Simulation summary

Compound, Case, Theory, Remark, Result
added nitrogen atom in amorphous Ta4N, mean over cells, r2SCAN, not checked against measurements; a learned potential made the glass, "zero-point energy correction to E_sol at the most stable site, N2(g) reference 0.02 eV"
added sulfur atom in amorphous Ti35Al15N50, mean over cells, r2SCAN, "not checked against measurements; a site's energy may be too low, if the glass itself settled; a most stable site has a host atom moved to another place, and a lower one may have been missed; the glass itself settled at a site, which makes this unsure; a learned potential made the glass", zero-point correction to the solution energy at the most stable site (from triplet S2 gas) 0.03 eV
added sulfur atom in amorphous Ta2N, mean over cells, r2SCAN, "not checked against measurements; a most stable site has a host atom moved to another place, and a lower one may have been missed; a learned potential made the glass", zero-point correction to the solution energy at the most stable site (from triplet S2 gas) 0.04 eV